Compound	System	Theory	Remark	Result
otherwise H-covered Si(001)-2×1 with rebonded SB steps	reaction Si(SiH3)4(g) → Si(SiH3)3* + SiH3* (dissociative adsorption) at two neighbouring rebonded atoms at a step's foot (bare Si and bare Si), 4.73 nm² cell	HSE06-D3(BJ)//r2SCAN+rVV10	not checked against measurements	ΔE_ads before reaction (negative if bound) -1.00 eV; reaction energy with the separated reactants as the zero of energy, to the product -3.27 eV
α-quartz SiO2(0001) with 9.7 geminal silanols per nm²	etch step (*O)2SiF2 + Cl2(g) → (*O)SiClF2 + *OCl (Cl2 breaking the Si-O back bond), 1.44 nm² cell	r2SCAN+rVV10	not checked against measurements	energy of adsorption before reaction (negative = favourable) -0.37 eV